{"compound": "PuH2Cl8", "space_group": "P-1", "method": "r2SCAN+rVV10", "net moment [μB/atom]": 0.18}
{"compound": "C32H28CuN4O8", "space_group": "P-1, #2", "method": "r2SCAN+rVV10", "net moment [μB/atom]": 0.01}
{"compound": "CrAl2", "space_group": "Cmcm, #63", "method": "r2SCAN", "net moment [μB/atom]": 0.00}
{"compound": "CeBiNpN2", "space_group": "I4mm", "method": "r2SCAN", "net moment [μB/atom]": 0.59}